Computed values

crystal  case  theory  remark  incremental reaction energy per added molecule (2.25 → 4.51 nm⁻², negative if exothermic) [eV]
hydroxylated monoclinic ZrO2(-111), with 4.5 bridging OH per nm²  ordered monolayer of the silanetriol C8H20O3Si (O-H* + R-Si(OH)3 → O-Si(OH)2R* + H2O, R = octyl)  rev-vdW-DF2  not checked against measurements; the silanes aren't cross-linked; a small difference, which magnifies errors; at one density or more, includes a rearrangement of the surface; at one density or more, protons moved, so the layer isn't quite the equation's product  -1.2